Calculated properties

PbNi2Br6 [P-31m] by DFT-HSE06 (remark: doubtful: it includes the strain energy of another functional's geometry) -> formation energy from the elements -0.97 eV/atom
Cd₂Mg₃Se₅ [I4̄m2] by PBEsol+D3(BJ)+SOC (remark: doubtful: it includes the strain energy of another functional's geometry) -> formation energy from the elements -0.89 eV/atom
Hf3Fe [Pnma] by DFT-r2SCAN -> formation energy from the elements 0.01 eV/atom
GePb₅Sn₂ [Amm2] by rSCAN (remark: doubtful: it includes the strain energy of another functional's geometry) -> formation energy from the elements 0.17 eV/atom
Cd3ZnS3Se [P4/mmm] by DFT-PBEsol -> formation energy from the elements -0.47 eV/atom
Ti₂WZr [P4/mmm] by PET-MAD-S 1.6 (machine-learned potential) -> formation energy from the elements 0.03 eV/atom
CsNaTlBi [R3m] by DFT-PBEsol -> formation energy from the elements -0.29 eV/atom
BMg₂Pd₆ [Fm3̄m] by DFT-HSE06 (remark: doubtful: it includes the strain energy of another functional's geometry) -> formation energy from the elements -0.75 eV/atom